Calculated properties

- unsupported 8-cation-layer (101) slab cleaved from ferroelectric o-HfO$_2$ (Pca21), polarization axis c, +3% applied biaxial strain, adsorbate-free: r2SCAN+rVV10 (remark: not checked against measurements) energy of the equally strained parent crystal relative to the unstrained bulk monoclinic (P21/c) phase 114.6 meV per cation
- cubic ZrO$_2$ (111) slab model (space group P-43m, 5 cation layers, no substrate), at +3% biaxial strain, bare, held to its symmetry: r2SCAN+rVV10 (remark: not checked against measurements) energy of the equally strained parent crystal relative to the unstrained bulk monoclinic (P21/c) phase 137.4 meV per cation
- a free-standing (111) film of 5 cation layers cut from polar orthorhombic (Pca21) Hf0.5Zr0.5O2, polar axis c, Hf and Zr in alternate planes, at -3% biaxial strain, bare, faces named by its polarization as cut: PBEsol on r2SCAN+rVV10 geometries (remark: not checked against measurements) energy of the equally strained parent crystal relative to the unstrained bulk monoclinic (P21/c) phase 126.6 meV per cation